Crystal & Symmetry & Case & Theory & Result \\
\hline
ZrSn2Se6 & P-31c & - & rev-vdW-DF2 & enthalpy of formation -0.6 eV per atom \\
RhPdAs & P-62m & -1% uniaxial strain along [0001] & DFT (PBEsol) & DOS within ~0.2 eV of E$_F$ 0.281 states/eV per atom; E$_{strained}$ − E$_{unstrained}$ 0.550 meV atom⁻¹; tension-positive uniaxial stress -1.068 GPa \\